First-principles data

amorphous indium-zinc oxide (5:1 In:Zn), In atom (bonded to 6 O; to 5 O without the defect; 2.92 Å from the defect) at interstitial H (charge -1; as a hydroxyl; nearest metals Zn at 2.5 Å, In at 2.6 Å, In at 2.8 Å, In at 2.9 Å and In at 2.9 Å) / HSE06 on r²SCAN geometries (remark: such values missed their lab check, which had only other elements; a learned potential made the glass; it may ionize in a larger cell; metals trap two of the electrons, and in HSE06 such forms are almost never as stable as charge +1; includes a lasting rearrangement of the glass) / ¹¹⁵In quadrupolar coupling constant C_Q: -202 MHz
bare Cu(111) versus methylated amorphous SiO2 (a model of SiOCH), with 2.8 Si-CH3 and 1.4 OH per nm², initial uptake of RuO4 after the inhibitor 1,3-dimethylimidazol-2-ylidene (100 Pa; a layer with a one-molecule gap in each cell wherever it stays), precursor at 10 Pa / transition-state theory on r²SCAN+rVV10 (no better than guessing on published processes) (remark: this method missed its lab check on sticking probabilities; first steps on ideal surfaces, not a film's selectivity; one patch of a glass that a learned potential made; the slab may have a lower form; this approach missed its lab check on selectivity; uptake on Cu(111) may be too high; uptake on SiOCH may be too low) / lg of the substrate-to-substrate uptake rate ratio, Cu(111) divided by SiOCH, T = 150 °C: 13.2 / lg of the substrate-to-substrate uptake rate ratio, Cu(111) divided by SiOCH, T = 250 °C: 11.5 / lg of the substrate-to-substrate uptake rate ratio, Cu(111) divided by SiOCH, T = 350 °C: 10.2
Si32P4O74 supercell representing PSG with Si/P = 8, reaction Si-O + H2 → Si-H + H-O of one molecule with one Si-O bond, at one 1.63 Å bond picked for a low product, with the attacked Si bonded to 4 O, and the leaving O to 2 Si at an angle of 156° to the bond / r²SCAN+rVV10 (remark: not checked against measurements; the glass is a bond-switching model) / relative energy ΔE of the reactant complex (free gas + empty glass = 0): 0.23 eV
amorphous multicomponent oxide with In, Ga and Zn cations in a mole ratio of 4:1:1, O atom (bonded to 3 In and 1 Zn; 2.82 Å from the defect) at interstitial H (charge -1; as a hydroxyl; nearest metals In at 2.4 Å, Zn at 2.5 Å, In at 2.5 Å, In at 2.8 Å and In at 2.9 Å) / DFT (r2SCAN) (remark: such values missed their lab check; a learned potential made the glass; metals trap two of the electrons, and in HSE06 such forms are almost never as stable as charge +1; includes a lasting rearrangement of the glass) / ¹⁷O NMR quadrupolar coupling parameter C_Q: 2.06 MHz / electric-field-gradient (EFG) asymmetry η: 0.34
zinc-blende Ge0.5Si0.5, substitutional nickel impurity at the germanium site (NiGe), ordered model, neutral / DFT (r2SCAN) (remark: rough, as its electronic state depends on the k-points) / off-centre shift of nickel relative to the lattice site: 0.17 Å
gaseous Nb(NtBu)(NEt2), name: (tert-butylimido)(diethylamido)niobium / ωB97X-D3(BJ) (remark: a ground state's spin is unsure) / shortest centre–ligand Nb–N bond distance: 1.753 Å / maximum centre-to-ligand Nb–N distance: 2.000 Å / N–Nb–N angle: 115 °
amorphous SiO2 with 4.1 OH/nm², reaction C2H5O* + H* → EtOH at a full inhibitor layer of ethanol (bound by EtOH + OH* → C2H5O* + H2O; 3.4 per nm²), 1.45 nm² cell / r²SCAN+rVV10 (remark: this method missed its lab check on layers' densities and losses; a lower path may exist; one patch of a glass that a learned potential made; the products lie above the transition state; the slab has a lower form) / E_a: 1.63 eV
H at the Σ11 (113)[1-10] symmetric tilt grain boundary in fcc Cu, one solute atom per 0.85 nm² / RPBE (remark: the same calculation in r2SCAN missed its lab check) / segregation energy from interstitial solution in bulk copper to the energetically most favourable site (negative if bound): -0.08 eV
InGaZnO4 in P2/m, monoclinic, aluminum–silicon defect pair (AlGa–SiGa), Ga and Zn ordered in rows, charge +1, C1 but nearly Cs symmetry, local vibrational mode: the 3rd highest of 6 / DFT (r2SCAN) (remark: its lab check passed, but had no case like this) / vibrational frequency in the harmonic approximation: 821 cm-1 / harmonic frequency with the defect's ²⁸Si replaced by ³⁰Si: 817 cm-1
alpha-Al2O3, oxygen divacancy (VO–VO), charge 0, atom: Al with 4 O at 1.87 to 2.06 Å, 1.7 Å from the defect / DFT (r2SCAN) (remark: the vacancy's electrons may be shared out unevenly) / net Bader charge on Al in the ground state: 1.58 e / change in Al Bader charge relative to the perfect crystal: -0.93 e
an isolated pair of neutral Ga and Te atoms, lowest electronic state found, spin-unrestricted / scalar-relativistic r²SCAN / spin-squared expectation value ⟨S²⟩ at 0.8 Å: 0.75 / spin-squared expectation value ⟨S²⟩ at 0.9 Å: 0.75 / spin-squared expectation value ⟨S²⟩ at 1 Å: 0.75 / spin-squared expectation value ⟨S²⟩ at 1.1 Å: 0.75 / spin-squared expectation value ⟨S²⟩ at 1.2 Å: 0.75 / spin-squared expectation value ⟨S²⟩ at 1.3 Å: 0.75
(001)-oriented monoclinic HfO2 on amorphous SiO2, O atom (bonded to 1 Si at 1.61 Å and 2 Hf at 2.26 to 2.29 Å; 4.7 Å from the defect's centre; 0.2 Å into the monoclinic HfO2 from the interface) at an O vacancy with 2 La in place of 2 Hf beside it (charge 0; 0.9 Å into the monoclinic HfO2 from the interface) in a stack / r²SCAN ΔSCF on HSE06 geometries (remark: atoms' shifts narrowly missed their lab check; one small model of the interface; includes a wider rearrangement of the stack) / O 1s core-level shift (CLS) referenced to the same atom in the defect-free cell: 0.13 eV
the gas-phase insertion WO2Cl2 + SiCl2 → WO2(SiCl3)Cl / PW6B95-D3(BJ)//ωB97X-D3(BJ) (remark: the same calculation in ωB97M-V missed its lab check on transition metals' reaction enthalpies) / heat of reaction ΔH at 298 K: -108.2 kJ mol⁻¹
gas-phase dissociative electron attachment e⁻ + PCl2(SMe) → PCl(SMe)⁻ + Cl / ωB97M-V//ωB97X-D3(BJ) (remark: not checked against measurements) / thermochemical threshold E_th(0 K): 1.58 eV
gaseous W(OMe)3, name: trimethoxotungsten / PBE0-D3(BJ)//ωB97X-D3(BJ) (remark: not checked against measurements) / ionisation energy (vertical): 6.09 eV / IE_ad: 5.40 eV / electron affinity E(optimized neutral) − E(optimized anion): 0.29 eV / anion VDE: 0.46 eV
gaseous AsFCl2, name: dichlorofluoroarsine / PBE0-D3(BJ)//ωB97X-D3(BJ) (remark: not checked against measurements) / IE_ad: 10.72 eV / electron affinity E(optimized neutral) − E(optimized anion): 1.65 eV / anion VDE: 3.71 eV